Calculated properties

Formula  System  Theory  Remark  Result
non-crystalline SiO2 carrying 4.1 OH per nm² of surface  B atom (bonded to 3 Cl, and to O of the surface) of intact adsorbed BCl3, surface concentration Γ = 0.69 nm⁻²  HSE06 ΔSCF on r²SCAN+rVV10 geometries  its lab check passed, but had no case like this; one small patch, and a learned potential made the glass; the surface is metastable, as it has a lower form  B 1s BE (vs. E_vac of the adsorbate-free surface, one-point calibration to experiment) 199.04 eV
amorphous InGaZnO4  H atom (of a hydroxyl; nearest O at 0.983 and 1.80 Å; its O has Ga at 2.02 Å (which has 5 O), In at 2.28 Å (6 O), In at 2.33 Å (5 O)) at interstitial H (charge +1; as a hydroxyl; nearest metals In at 2.5 Å, In at 2.7 Å, In at 2.7 Å, Ga at 2.7 Å and Ga at 2.8 Å)  LAK on r²SCAN geometries  such values missed their lab check, which had only other elements; a learned potential made the glass  ²H quadrupolar coupling constant (C_Q) 0.239 MHz; asymmetry parameter η of the electric field gradient tensor 0.07